| Compound | Symmetry | System | Theory | Calculated E_gap [eV] | lab value |
|---|---|---|---|---|---|
| InAlN2 | P3m1 | +3.6% shear strain between [1-100] and [0001] | DFT-PBE | 0.3 | Al0.5In0.5N (alloy, wurtzite, P63mc): optical gap 2.56 eV (film, sputtered on sapphire, degenerate n-type 10^20-10^21 cm-3, Burstein-Moss shifted) |
| HgPbS2 | R3m | - | r²SCAN+D3(BJ) | 0.6 | - |